DFT results

Within rev-vdW-DF2//PBE0-D3(BJ), the gas-phase reaction Si(CH3)3(OC(CH3)(CHC(CH3)(O))) → Si(CH3)(OC(CH3)(CHC(CH3)(O))) + C2H6 (remark: not checked against measurements) is found to have a ΔH_rxn at 298 K of 122.1 kJ/mol.
the gas-phase protolysis GeCl4 + CH3OH → GeCl3OCH3 + HCl was studied in r²SCAN-D4//ωB97X-D3(BJ), where its heat of reaction ΔH at 298 K equals 14.5 kJ/mol.
the gas-phase reaction ScH3 + H2O → ScH2(OH) + H2 was studied in PBE0-D3(BJ) (remark: not checked against measurements), where its heat of reaction at 298 K (ΔH, negative if exothermic) equals -185.7 kJ/mol and its entropy change of the reaction at 298 K and 1 bar equals -7 J/(mol K).
Within r²SCAN-D4//PBE0-D3(BJ), the gas-phase reaction Ta(CH3O)5 → TaO(CH3O)4 + CH3 (remark: not checked against measurements) is found to have a ΔH_rxn at 298 K of 326.3 kJ/mol.
the gas-phase protolysis AlH(CH3)2 + HCOOH → Al(HCOO)(CH3)2 + H2 was studied in PBE0-D3(BJ)//ωB97X-D3(BJ), where its heat of reaction ΔH at 298 K equals -193.3 kJ/mol.
Within CCSD(T)//ωB97X-D3(BJ), the protonolysis reaction Al(CH3)2Cl(g) + CH3OH(g) → Al(CH3O)(CH3)Cl(g) + CH4(g) is found to have a heat of reaction ΔH at 298 K of -142.2 kJ/mol.
Within PBE0-D3(BJ), the gas-phase reaction Rh(iPr-amd)(CO)2 + NH3 → Rh(NH2)(CO)2 + HiPr-amd (iPr-amd: N,N'-diisopropylacetamidinato) (remark: not checked against measurements) is found to have a heat of reaction at 298 K (ΔH, negative if exothermic) of 137.2 kJ/mol and an entropy change of the reaction at 298 K and 1 bar of 50 J/(mol K).
Within ωB97M-V//PBE0-D3(BJ), the gas-phase reaction Si(NCO)4 + NH3 → Si(NCO)3(NH2) + HNCO (remark: not checked against measurements) is found to have a heat of reaction at 298 K (ΔH, negative if exothermic) of 22.0 kJ/mol, a ΔrG (298 K, 1 bar) of 13 kJ/mol, a ΔrG (500 K, 1 bar) of 5 kJ/mol and a ΔrG (700 K, 1 bar) of -4 kJ/mol.
the gas-phase reaction In(OEt)3 → In(OH)(OEt)2 + C2H4 was studied in ωB97M(2)//PBE0-D3(BJ) (remark: not checked against measurements), where its heat of reaction at 298 K (ΔH, negative if exothermic) equals 54.5 kJ/mol.
the gas-phase abstraction Ru(CH2CHCHCH2)(PhEt) + Cl → Ru(cyclo[C(CHCH3)CHCHCHCHCH])(CH2CHCHCH2) + HCl (PhEt: ethylbenzene) was studied in r²SCAN-D4//ωB97X-D3(BJ) (remark: the same calculation in ωB97M-V missed its lab check on transition metals' reaction enthalpies), where its heat of reaction ΔH at 298 K equals -78.7 kJ/mol.
Within ωB97M-V//ωB97X-D3(BJ), the gas-phase oxidative addition MoCp2 + SiH2Cl2 → Mo(SiH2Cl)Cp2Cl (remark: this method missed its lab check on transition metals' reaction enthalpies) is found to have a heat of reaction ΔH at 298 K of -125.1 kJ/mol, a free enthalpy of reaction ΔrG at 100 °C and 1 bar of -48.1 kJ/mol, a free enthalpy of reaction ΔrG at 200 °C and 1 bar of -27.6 kJ/mol, a free enthalpy of reaction ΔrG at 300 °C and 1 bar of -7.3 kJ/mol and a free enthalpy of reaction ΔrG at 400 °C and 1 bar of 12.9 kJ/mol.
the gas-phase reaction SiMe(OMe)3 + NH3 → SiMe(NH2)(OMe)2 + MeOH was studied in PBE0-D3(BJ) (remark: not checked against measurements), where its heat of reaction at 298 K (ΔH, negative if exothermic) equals 44.8 kJ/mol and its entropy change of the reaction at 298 K and 1 bar equals 21 J/(mol K).
the gas-phase reaction cyclo[CH2CH2CH2CH2CHCH] → cyclo[CH2CH2CHCH2CHCH] + H was studied in CCSD(T)//PBE0-D3(BJ) (remark: not checked against measurements), where its ΔH_rxn at 298 K equals 413.2 kJ/mol.
the homogeneous gas reaction in which RuCl2(CO)3 and Si2H6 swap ligands to yield RuHCl(CO)3 and SiH3SiH2Cl was studied in PW6B95-D3(BJ)//ωB97X-D3(BJ) (remark: not checked against measurements), where its heat of reaction ΔH at 298 K equals -69.2 kJ/mol.
the gas-phase reaction V(NtBu)(OiPr)3 → V(NtBu)H(OiPr)2 + Me2CO was studied in PBE0-D3(BJ) (remark: not checked against measurements), where its heat of reaction at 298 K (ΔH, negative if exothermic) equals 175.5 kJ/mol and its entropy change of the reaction at 298 K and 1 bar equals 203 J/(mol K).
Within PBE0-D3(BJ)//ωB97X-D3(BJ), the gas-phase ligand exchange RuCl4 + SiH3N(CH3)2 → Ru(N(CH3)2)Cl3 + SiH3Cl (remark: not checked against measurements; a ground state's spin is unsure) is found to have a heat of reaction ΔH at 298 K of -84.5 kJ/mol.